Calculated properties

Crystal & Symmetry & Case & experimental value & Method & Calculated VBM–CBM gap [eV] \\
\hline
As1 Zr2 & I4/mmm & at a pressure of 8 GPa & - & DFT (r2SCAN) & 0.00 \\
Al1 B1 Ga2 N4 & P$\bar{4}$2m & +1.5% shear deformation between [100] and [001] & - & DSH & 4.69 \\
As1 Ga1 & C2/m & - & As1 Ga1 (ZnS type, F-43m): band gap = 1.35 eV (298 K) & hybrid DFT (HSE06) & 0.81 \\
stannite-type CuMn2InSe4 & I-42m & - & - & LDA+U+SOC & 0.93 \\
Ba4 H1 I1 N2 & R$\bar{3}$m & +1.5% uniaxial strain parallel to [0001] & - & hybrid DFT (HSE06) & 2.05 \\
Pb2CdSnS4 & Pmm2 & - & - & optB86b-vdW & 0.00 \\
Cd1 Hg1 Mg1 Te3 & P$\bar{4}$m2 & - & - & DD-r²SCANH & 1.62 \\
rock-salt CdS & Fm-3m & +1% uniaxial strain along [110] & unstrained CdS (hexagonal (greenockite)): band gap = 2.42 eV (direct) & hybrid DFT (HSE06) & 1.19 \\